Calculations on beta-NNbO (+3% isotropic strain within the (001) plane) with DFT (PBEsol) yield a distance from Nb to its farthest first-shell neighbor of 2.237 Å and an out-of-plane strain ε⊥ for the (001) orientation of -2.158 %.
Calculations on orthorhombic ordered Ta0.25Nb0.75C (Pmmm, no. 47) with r2SCAN meta-GGA yield a distance from Nb to its farthest first-shell neighbor of 2.255 Å.
With r2SCAN meta-GGA, we obtain for Ti2NbN3 (Immm) (+0.75% biaxial strain in the (001) plane) a distance from Nb to its farthest first-shell neighbor of 2.202 Å and an out-of-plane strain ε⊥ for the (001) orientation of -0.557 %.
With DFT (PBEsol), we obtain for monoclinic ordered LiTa0.5Nb0.5O3 (C2, no. 5) (uniaxial strain ε = -1% along [010]) a distance from Nb to its farthest first-shell neighbor of 2.023 Å and a mean ε_trans of 0.101 %.
With DFT (PBEsol), we obtain for orthorhombic GeNb2O8Ta (Pmm2, no. 25) (at 2 gigapascals) a distance from Nb to its farthest first-shell neighbor of 2.340 Å and a ΔV/V0 of -1.443 %.
With DFT (PBE), we obtain for orthorhombic Ba2FeNbO6 (BFN) (Amm2, no. 38) a distance from Nb to its farthest first-shell neighbor of 2.081 Å.
Calculations on Hf2ZrNbO8 (Pmm2) (-1.5% uniaxial strain along [100]) with DFT (PBE) yield a distance from Nb to its farthest first-shell neighbor of 2.054 Å and a mean ε_trans of 0.537 %.
With DFT (PBEsol), we obtain for orthorhombic NbO4V (Pmn21, no. 31) a distance from Nb to its farthest first-shell neighbor of 2.160 Å.
With DFT (PBE), we obtain for orthorhombic MoNbO8V2 (Pmmm, no. 47) a distance from Nb to its farthest first-shell neighbor of 1.995 Å.
Calculations on monoclinic MoNb3S8 (Cm, no. 8) (+2.4% isotropic strain within the (100) plane) with PBE+D3(BJ) yield a distance from Nb to its farthest first-shell neighbor of 2.503 Å and an out-of-plane strain ε⊥ for the (100) orientation of -0.910 %.
Calculations on orthorhombic MoNb (Cmmm, no. 65) (at 16 gigapascals) with DFT (PBE) yield a distance from Nb to its farthest first-shell neighbor of 2.743 Å and a ΔV/V0 of -6.316 %.
With DFT (PBEsol), we obtain for TaNbO5 (Pmn21) (-1.5% biaxial strain in the (010) plane) a distance from Nb to its farthest first-shell neighbor of 2.183 Å and an out-of-plane strain ε⊥ for the (010) orientation of 0.976 %.
With PBE+D3(BJ), we obtain for Li2Nb4O11 (C2/m) (at 3 GPa) a distance from Nb to its farthest first-shell neighbor of 2.104 Å and a ΔV/V0 of -5.128 %.
Calculations on TaNbP2 (Pc) (+0.75% biaxial strain in the (001) plane) with DFT (PBEsol) yield a distance from Nb to its farthest first-shell neighbor of 2.537 Å and an out-of-plane strain ε⊥ for the (001) orientation of -0.626 %.
With r2SCAN meta-GGA, we obtain for NbMoAs4 (Cm) (-1.2% uniaxial strain along [010]) a distance from Nb to its farthest first-shell neighbor of 3.336 Å and a mean ε_trans of 0.300 %.
Calculations on monoclinic Nb3Sc (P2/m, no. 10) (uniaxial strain ε = -3% along [100]) with DFT (PBEsol) yield a distance from Nb to its farthest first-shell neighbor of 3.521 Å and a mean ε_trans of 1.165 %.
With DFT (PBEsol), we obtain for orthorhombic Nb3O8W (Immm, no. 71) (at 10 gigapascals) a distance from Nb to its farthest first-shell neighbor of 2.054 Å and a ΔV/V0 of -3.421 %.
Calculations on orthorhombic Hf3Nb4 (Fmm2, no. 42) (uniaxial strain ε = -1.5% along [010]) with DFT (PBE) yield a distance from Nb to its farthest first-shell neighbor of 3.449 Å and a mean ε_trans of 0.552 %.
Calculations on orthorhombic ordered CsTa0.5Nb0.5O3 (Pmm2, no. 25) (-1.2% isotropic strain within the (001) plane) with r2SCAN meta-GGA yield a distance from Nb to its farthest first-shell neighbor of 1.972 Å and an out-of-plane strain ε⊥ for the (001) orientation of 1.707 %.
Calculations on monoclinic NbS3Se5W3 (Pm, no. 6) (+1.2% isotropic strain within the (001) plane) with PBE+D3(BJ) yield a distance from Nb to its farthest first-shell neighbor of 2.593 Å and an out-of-plane strain ε⊥ for the (001) orientation of -0.399 %.
With DFT (PBEsol), we obtain for orthorhombic NbO4Ti (Cmmm, no. 65) (+2% isotropic strain within the (001) plane) a distance from Nb to its farthest first-shell neighbor of 2.042 Å and an out-of-plane strain ε⊥ for the (001) orientation of -1.624 %.
With DFT (PBE), we obtain for orthorhombic Cu2NbTi (Pmm2, no. 25) (at 2 gigapascals) a distance from Nb to its farthest first-shell neighbor of 2.813 Å and a ΔV/V0 of -1.485 %.
With DFT (PBEsol), we obtain for TaNbMo2Ir4Si4 (Pm) (-2.4% biaxial strain in the (001) plane) a distance from Nb to its farthest first-shell neighbor of 3.304 Å and an out-of-plane strain ε⊥ for the (001) orientation of 2.076 %.
Calculations on monoclinic ordered NbAs0.25P0.75 (C2, no. 5) (+1.6% isotropic strain within the (001) plane) with r2SCAN meta-GGA yield a distance from Nb to its farthest first-shell neighbor of 2.623 Å and an out-of-plane strain ε⊥ for the (001) orientation of -0.674 %.
Calculations on orthorhombic ordered Ta0.5Nb0.5O2 (Cmmm, no. 65) (at 10 gigapascals) with DFT (PBEsol) yield a distance from Nb to its farthest first-shell neighbor of 2.051 Å and a ΔV/V0 of -3.479 %.
With DFT (PBEsol), we obtain for monoclinic LiNbO2S (Cc, no. 9) (+0.75% isotropic strain within the (001) plane) a distance from Nb to its farthest first-shell neighbor of 2.179 Å and an out-of-plane strain ε⊥ for the (001) orientation of -0.713 %.
With DFT (PBEsol), we obtain for monoclinic NbO6RuSr2 (C2/m, no. 12) (uniaxial strain ε = +1% along [010]) a distance from Nb to its farthest first-shell neighbor of 1.979 Å and a mean ε_trans of -0.305 %.
With r2SCAN meta-GGA, we obtain for orthorhombic YNbO4 (yttrium niobate) (Cmmm, no. 65) (at 12 gigapascals) a distance from Nb to its farthest first-shell neighbor of 2.026 Å and a ΔV/V0 of -5.680 %.
With DFT (PBEsol), we obtain for monoclinic ordered Hf0.5Ti0.5NbN2 (P2/m, no. 10) (uniaxial strain ε = -1% along [010]) a distance from Nb to its farthest first-shell neighbor of 2.234 Å and a mean ε_trans of 0.307 %.
With r2SCAN meta-GGA, we obtain for Nb2MoSi6 (C222) (-1.5% biaxial strain in the (001) plane) a distance from Nb to its farthest first-shell neighbor of 2.745 Å and an out-of-plane strain ε⊥ for the (001) orientation of 0.727 %.
Calculations on orthorhombic C4HfNb2Ta (Cmmm, no. 65) (at 1.5 gigapascals) with r2SCAN meta-GGA yield a distance from Nb to its farthest first-shell neighbor of 2.254 Å and a ΔV/V0 of -0.488 %.
Calculations on orthorhombic KNbO3 (potassium niobium oxide) (Amm2, no. 38) (+1% isotropic strain within the (100) plane) with DFT (PBEsol) yield a distance from Nb to its farthest first-shell neighbor of 2.195 Å and an out-of-plane strain ε⊥ for the (100) orientation of -0.498 %.